Task: estimate the r²SCAN result for Zn incorporated on the Hg sublattice (site 3 of 5) in triclinic CdHg<sub>5</sub>Te<sub>6</sub> in P1, #1 (substituted fraction x = 1/10).
Answer: lattice parameter along the a axis 4.619 Å, lattice parameter b 8.006 Å, cell length c 12.22 Å, mean distance between the dopant and its 4 nearest neighbours 2.689 Å and relative change in mean atomic volume -1.781 %

Task: estimate the PBEsol result for hexagonal CeNiAs in P-6m2, #187.
Answer: lattice parameter along the a axis 4.057 Å and cell length c 3.882 Å

Task: estimate the PBEsol result for Fe substituting for Ni (15-fold site) in Ni5B3 in Fmmm (1 in 20).
Answer: lattice parameter along the a axis 7.266 Å, lattice parameter b 7.272 Å, cell length c 10.15 Å, mean distance between the dopant and its 15 nearest neighbours 2.439 Å and relative change in mean atomic volume -0.065 %

Q: What does r²SCAN give for Hg substituting for Ga in Y2CuGa in P4/mmm (1 in 8)?
A: The lattice parameter along the a axis is 3.499 Å, the cell length c is 7.203 Å, the mean distance between the dopant and its 14 nearest neighbours is 3.305 Å and the relative change in mean atomic volume is 0.862 %.

Task: estimate the r²SCAN result for I incorporated on the Te sublattice (site 1 of 3) in trigonal Hg<sub>2</sub>SeTe in P3m1, #156 (substituted fraction x = 1/9).
Answer: lattice parameter along the a axis 4.546 Å, cell length c 22.18 Å, mean distance between the dopant and its 4 nearest neighbours 3.174 Å and relative change in mean atomic volume 1.518 %

Task: estimate the r²SCAN result for Pt substituting for Cu in SrCu2Si2 in I4/mmm (1 in 10).
Answer: lattice parameter along the a axis 4.191 Å, cell length c 9.893 Å, mean distance between the dopant and its 4 nearest neighbours 2.433 Å and relative change in mean atomic volume 0.781 %

Task: estimate the r²SCAN result for Ca incorporated on the Mg sublattice in hexagonal Mg<sub>3</sub>RhPd<sub>2</sub>Ga<sub>3</sub> in P-62m, #189 (substituted fraction x = 1/9).
Answer: lattice parameter along the a axis 7.012 Å, cell length c 3.542 Å, mean distance between the dopant and its 13 nearest neighbours 3.108 Å and relative change in mean atomic volume 4.908 %

Q: What does r²SCAN give for Sb incorporated on the Cd sublattice (site 1 of 3) in monoclinic Mg<sub>2</sub>Cd<sub>3</sub>Te<sub>5</sub> in Cm, #8 (substituted fraction x = 1/9)?
A: The lattice parameter along the a axis is 15.32 Å, the lattice parameter b is 4.644 Å, the cell length c is 11.36 Å, the mean distance between the dopant and its 4 nearest neighbours is 3.109 Å and the relative change in mean atomic volume is 1.405 %.

Q: What does r²SCAN give for rhombohedral Sc<sub>3</sub>CrS<sub>6</sub> in R-3, #148?
A: The lattice parameter along the a axis is 6.378 Å and the cell length c is 17.19 Å.

Task: estimate the r²SCAN result for Y2NiAl8 in P4/mmm.
Answer: lattice parameter along the a axis 4.220 Å and cell length c 11.04 Å

Q: What does r²SCAN give for In4PSb3 in R3m?
A: The lattice parameter along the a axis is 4.523 Å and the cell length c is 44.38 Å.

Q: What does r²SCAN give for Mg3Zr4 in I4/mmm?
A: The lattice parameter along the a axis is 3.079 Å, the cell length c is 34.13 Å, the ρ<sub>calc</sub> is 4.493 g/cm^3, the mean nearest-neighbour (NN) spacing is 3.079 Å and the shortest interatomic distance d<sub>min</sub> is 3.079 Å.